First-principles data

Crystal, Space group, Case, Functional, Remark, Result
Li4OBr2, I4/mmm, -, HSE06, -, calculated smallest direct gap 6.183 eV
Zn7S2Se2Te3, C2/m, -, PBEsol, -, lowest optical phonon at the zone centre (negative if imaginary) -62.60 cm⁻¹
ordered Si3Sn0.5Ge1.5C, Fmm2, -, HSE12s, -, calculated band gap 0.63 eV
Tc2As3P5, P1, on the lattice of Mn2As3P5, PET-OMat-S (machine-learned potential), -, lowest optical phonon at the zone centre (negative if imaginary) 103.6 cm⁻¹
Sr2ScNbO6, R-3, on the lattice of Sr2ScBiO6, SevenNet-0+D3(BJ) (machine-learned potential), without LO-TO splitting, highest zone-center phonon frequency 736 cm-1
Pd3Zn, Pmmm, -, r2SCAN, -, volume 14.5 Å³/atom
IBr3, P-1, pressure: 2 GPa, DD-RSH-CAM, -, calculated band gap 2.17 eV
NiAs-type titanium monoselenide, P6_3/mmc, -1% biaxial strain parallel to (11-20), LDA, without LO-TO splitting, highest zone-center phonon frequency 293 cm-1
TaRuNiAl, F-43m, -, HISS, without LO-TO splitting, highest zone-center phonon frequency 301 cm-1
mercury telluride, P4_2/mnm, -, Stillinger-Weber (force field), -, lowest optical phonon at the zone centre (negative if imaginary) 15.55 cm⁻¹
Ba2Ca3Bi2O2, P-4m2, -, PBEsol, -, calculated band gap 0.45 eV
ZrWS4, P-6m2, -, rVV10, -, lowest optical phonon at the zone centre (negative if imaginary) 26.87 cm⁻¹
ordered AgInS1.5Se0.5, C2, -, rev-vdW-DF2, doubtful: the gap is so narrow that the bands may be inverted, hole mass (harmonic mean over directions) 0.143 m_e
Ga3Al3P4As2, Pmm2, -, DD-RSH-CAM, -, calculated band gap 2.15 eV
Tl2In3Cl2Br3, Cm, -, HSE06, doubtful: it includes the strain energy of another functional's geometry, energy of mixing from Tl5Cl2Br3 and In5Cl2Br3 in the C2/m structure 0.468 meV/atom
Ag4Cu4Bi3Sb, P-43m, -, HSE06, -, bulk modulus 73 GPa
beta-ZrSi, Cmcm, +3% biaxial strain in the (010) plane, WC, doubtful, mean Fermi velocity 3.864 10⁵ m/s
Ti2PdZn, I4/mmm, -, vdW-DF3-opt1, -, formation energy -0.38 eV/atom
ordered MgIn0.5Al1.5O4, R-3m, -, GW (G0W0@HSE06), -, calculated band gap 6.36 eV
antiperovskite La3AlN, Pm-3m, -, PBEsol, -, density of states within about 0.2 eV of the Fermi level 0.543 states/eV per atom
HfGe3S2Se6, Pm, -, r²SCAN+D3(BJ), -, formation energy -0.51 eV/atom
AuGa2AlSb4, C2/m, -, vdW-DF-C09, -, volume 24.2 Å³/atom
LiAgAl2S4, I-4, -, PET-MAD-S 1.6 (machine-learned potential), -, volume 20.6 Å³/atom
ordered Ga1.5Al0.5NP, Cm, -, PBEsol, -, volume 15.2 Å³/atom
Cs2RbKH4, Cmmm, -, PBEsol, -, shear modulus (Hill average) 8.21 GPa; Young's modulus (Hill average) 19.89 GPa; highest zone-centre vibration of the computed cell 776.5 cm⁻¹; energy of mixing from Rb3KH4 and Cs3KH4 in the Cmmm structure 12.18 meV/atom; Poisson's ratio (Hill average) 0.211; longitudinal speed of sound in a polycrystal 2.760 km/s
MgPd3Au2, P-3m1, -, EAM (force field), without LO-TO splitting, highest zone-center phonon frequency 341 cm-1
Au2Ca2BiSb, P-4m2, -, PBEsol, -, volume 25.9 Å³/atom
BeLi2Cl4, I-42m, -, PBEsol, -, static dielectric constant 4.6
TaW2N3, P31m, -, vdW-DF2, -, density of states within about 0.4 eV of the Fermi level 0.660 states/eV per atom
CoIrNi2Cu8, I4/mmm, -, PBEsol, -, bulk modulus 197 GPa
C2BrNO, P-1, at 1.5 GPa, rVV10, -, volume 16.4 Å³/atom
RbMg4P2Sb, P4/mmm, -, r2SCAN, -, formation energy -0.69 eV/atom